First-principles data

single Rh adatom at an A-type step on Rh(111) with Bi in every other edge site by transition-state theory on r²SCAN+rVV10 with PBEsol's prefactor (remark: this method missed its lab check on barriers; the adatom is metastable, as it's lower once it enters or rearranges the surface; the slab's magnetism may be an artefact; the added element's arrangement is assumed; the prefactor is assumed, and may be tenfold off; only a scale, as the barrier is under 3 kT) → rate per path of hopping on the terrace (250 °C) 2.7e+11 s⁻¹, rate per path of hopping on the terrace (400 °C) 4.9e+11 s⁻¹